{"formula": "rhombohedral SbPo2Te2", "sg": "R-3m, rhombohedral", "xc": "DFT-PBEsol", "ρ(300 K) with SOC for 8 nm × 8 nm wire [uOhm cm]": 49.4}
{"formula": "Pd2AuCd", "sg": "P4/mmm", "xc": "DFT-PBEsol", "ρ(300 K) with SOC for 8 nm × 8 nm wire [uOhm cm]": 17.0}
{"formula": "tetragonal Sc2HfTaOs4 intermetallic", "sg": "P4/mmm, tetragonal", "xc": "DFT-PBEsol", "ρ(300 K) with SOC for 8 nm × 8 nm wire [uOhm cm]": 23.9}
{"formula": "tetragonal TiNbBi2 intermetallic", "sg": "P4mm, tetragonal", "xc": "DFT-PBEsol", "ρ(300 K) with SOC for 8 nm × 8 nm wire [uOhm cm]": 30.3}
{"formula": "rhombohedral sodium tantalum tungsten oxide (Na2TaWO6)", "sg": "R-3, rhombohedral", "xc": "DFT-PBEsol", "ρ(300 K) with SOC for 8 nm × 8 nm wire [uOhm cm]": 39.5}
{"formula": "hexagonal hafnium beryllium boride (Hf3BeB5)", "sg": "P-62m, hexagonal", "xc": "DFT-PBEsol", "ρ(300 K) with SOC for 8 nm × 8 nm wire [uOhm cm]": 22.3}
{"formula": "ScZrPd6", "sg": "Fm-3m", "xc": "DFT-PBEsol", "ρ(300 K) with SOC for 8 nm × 8 nm wire [uOhm cm]": 16.0}
{"formula": "tetragonal Ta4NbRe3 intermetallic", "sg": "P4/mmm, tetragonal", "xc": "DFT-PBEsol", "ρ(300 K) with SOC for 8 nm × 8 nm wire [uOhm cm]": 20.0}